DFT results

At the DFT (PBEsol) level, Au6InSn (Cmmm, orthorhombic) (+1.5% shear deformation between [100] and [010]) shows a reflectance at 589 nm of 73.79 %, a refractive index at 589 nm of 1.879, an extinction coefficient at 589 nm of 4.515, a refractive index at 193 nm of 1.099 and an extinction coefficient at 193 nm of 1.842. At the DFT (PBEsol) level, WAu5 (P-62m, hexagonal) (+2.4% biaxial strain in (0001), no Poisson relaxation) shows a reflectance at 589 nm of 49.25 %, a refractive index at 589 nm of 3.764, an extinction coefficient at 589 nm of 2.641, a refractive index at 193 nm of 1.188 and an extinction coefficient at 193 nm of 1.917. At the r2SCAN meta-GGA level, InTe-II shows a reflectance at 589 nm of 43.67 %, a refractive index at 589 nm of 4.322, an extinction coefficient at 589 nm of 1.539, a refractive index at 193 nm of 1.225 and an extinction coefficient at 193 nm of 1.405. According to r2SCAN meta-GGA, RuPt8 (I4/mmm) has a reflectance at 589 nm of 77.09 %, a refractive index at 589 nm of 2.243, an extinction coefficient at 589 nm of 5.352, a refractive index at 193 nm of 1.090 and an extinction coefficient at 193 nm of 1.504. At the r2SCAN+rVV10 level, Yb3InC (Pm-3m) shows a reflectance at 589 nm of 62.42 %, a refractive index at 589 nm of 1.113, an extinction coefficient at 589 nm of 2.717, a refractive index at 193 nm of 0.910 and an extinction coefficient at 193 nm of 1.410. At the DFT (PBEsol) level, In3Ga3PSb5 (Pmm2, orthorhombic) shows a reflectance at 589 nm of 75.97 %, a refractive index at 589 nm of 2.771, an extinction coefficient at 589 nm of 5.648 and an extinction coefficient at 193 nm of 2.358. At the DFT (PBEsol) level, V6GeGa (Pm-3, cubic) (under 6 GPa pressure) shows a reflectance at 589 nm of 56.62 %, a refractive index at 589 nm of 3.384, an extinction coefficient at 589 nm of 3.462, a refractive index at 193 nm of 1.752 and an extinction coefficient at 193 nm of 1.829. According to DFT-LDA, Ga2Al4As3Bi3 (P3m1, trigonal) has a reflectance at 589 nm of 42.09 %, a refractive index at 589 nm of 4.282, an extinction coefficient at 589 nm of 1.296, a refractive index at 193 nm of 0.860 and an extinction coefficient at 193 nm of 2.304. At the r2SCAN meta-GGA level, Ba2GeO4 (I4/mmm) shows a reflectance at 589 nm of 12.75 %, a refractive index at 589 nm of 2.111, an extinction coefficient at 589 nm of 0.000 and a refractive index at 193 nm of 2.418. Measurements on Ba2GeO4 (orthorhombic, Pnma) find a refractive index of 1.87 (at 589 nm, greatest principal value). According to MVS, PtCo3Al4 (P4/mmm, tetragonal) (ε_[110] = +1.5%, uniaxial) has a reflectance at 589 nm of 48.66 %, a refractive index at 589 nm of 2.362, an extinction coefficient at 589 nm of 2.665, a refractive index at 193 nm of 2.385 and an extinction coefficient at 193 nm of 2.123. According to DFT (PBEsol), TiW2Al6 (C222, orthorhombic) has a reflectance at 589 nm of 46.21 %, a refractive index at 589 nm of 2.510, an extinction coefficient at 589 nm of 2.519, a refractive index at 193 nm of 1.713 and an extinction coefficient at 193 nm of 3.308. At the TM level, PdPt3Ge8 (Pm-3m, cubic) (remark: doubtful) shows a reflectance at 589 nm of 60.50 %, a refractive index at 589 nm of 2.700 and an extinction coefficient at 589 nm of 3.695. According to HSE06+BSE, YLuH2O2S2 (Pm, monoclinic) (biaxial ε_∥ = +2.4%, (001) plane) has a reflectance at 589 nm of 15.71 % and a refractive index at 589 nm of 2.313. According to r2SCAN meta-GGA, WAlSe4 (C2/m) has a reflectance at 589 nm of 41.35 %, an extinction coefficient at 589 nm of 2.109, a refractive index at 193 nm of 2.017 and an extinction coefficient at 193 nm of 2.023. At the r2SCAN meta-GGA level, HfPdNiAl (P63mc, hexagonal) shows a reflectance at 589 nm of 37.80 %, a refractive index at 589 nm of 3.037, an extinction coefficient at 589 nm of 1.799, a refractive index at 193 nm of 1.677 and an extinction coefficient at 193 nm of 1.873. At the r2SCAN meta-GGA level, ordered Sn0.5Ge0.5P (I-42d, tetragonal) shows a reflectance at 589 nm of 49.56 %, a refractive index at 589 nm of 3.238, an extinction coefficient at 589 nm of 2.778, a refractive index at 193 nm of 1.110 and an extinction coefficient at 193 nm of 2.413. At the DD-r2SCANH level, Sn3Pb5O8 (I4mm, tetragonal) shows a reflectance at 589 nm of 18.78 %, a refractive index at 589 nm of 2.530, an extinction coefficient at 589 nm of 0.010, a refractive index at 193 nm of 1.705 and an extinction coefficient at 193 nm of 1.616. According to DFT (PBEsol), anatase (TiO2) (ε_[100] = -0.5%, uniaxial) (remark: doubtful: two programs disagree under PBEsol) has a reflectance at 589 nm of 22.09 %. At the DFT (PBEsol) level, Pb3SnSe3Te (Amm2, orthorhombic) shows a reflectance at 589 nm of 64.57 %, a refractive index at 589 nm of 5.597, an extinction coefficient at 589 nm of 4.435, a refractive index at 193 nm of 1.357 and an extinction coefficient at 193 nm of 1.421. At the DFT (PBEsol) level, stannite-type Cu2HgSnSe4 (+2.4% biaxial strain in (001), no Poisson relaxation) shows a reflectance at 589 nm of 31.08 %, a refractive index at 589 nm of 2.882, an extinction coefficient at 589 nm of 1.287, a refractive index at 193 nm of 1.768 and an extinction coefficient at 193 nm of 1.994. At the DFT (PBEsol) level, Hf2C (Pnma) shows a reflectance at 589 nm of 42.01 %, a refractive index at 589 nm of 2.526, an extinction coefficient at 589 nm of 2.234, a refractive index at 193 nm of 2.030 and an extinction coefficient at 193 nm of 1.696. At the DFT (PBEsol) level, MnFe4Pd2Ni (P4/mmm, tetragonal) (ε_[100] = -1.2%, uniaxial) shows a reflectance at 589 nm of 64.42 %, a refractive index at 589 nm of 2.967, an extinction coefficient at 589 nm of 4.198, a refractive index at 193 nm of 1.064 and an extinction coefficient at 193 nm of 1.917. According to DFT (PBEsol), AgCuIn2S4 (I-42m, tetragonal) (+3.38% shear deformation between [001] and [110]) has a reflectance at 589 nm of 25.11 %, a refractive index at 589 nm of 2.760, an extinction coefficient at 589 nm of 0.778, a refractive index at 193 nm of 2.030 and an extinction coefficient at 193 nm of 1.879. According to r2SCAN meta-GGA, Ni2AgCu2In (P-6m2) has a reflectance at 589 nm of 57.31 %, a refractive index at 589 nm of 2.238, an extinction coefficient at 589 nm of 3.238, a refractive index at 193 nm of 1.232 and an extinction coefficient at 193 nm of 1.920.